First-principles data

Task: estimate the r²SCAN with half a core hole result for an O atom (neighbours Ga at 1.87 Å (which has 4 O), In at 2.17 Å (5 O), In at 2.20 Å (5 O), Zn at 2.36 Å (4 O)) in amorphous InGaZnO4 (cooled at 3 K/ps) (defect-free, quenched sample 3, 1 eV broadening, energy scale calibrated to ZnO's measured peak) (remark: not checked against measurements; a learned potential made the glass).
Answer: O K-edge absorption cross section at the 1st of 3 peaks 1.06 Mb, X-ray absorption cross-section σ at the 2nd of 3 O K-edge peaks 1.00 Mb and maximum cross-section of the 3rd of 3 peaks in the O K-edge absorption spectrum 0.46 Mb